First-principles data

Ge2S3H2 (R-3), -0.75% biaxial strain in the (0001) plane | SevenNet-l3i5+D3(BJ) (machine-learned potential) (remark: doubtful: it relaxed to a cell whose proportions differ from the given one's by over 8%) | volume per atom: 19.6 Å³ per atom
YRu₃Si₂ (P6/mmm) | DFT-PBEsol | volume per atom: 15.7 Å³ per atom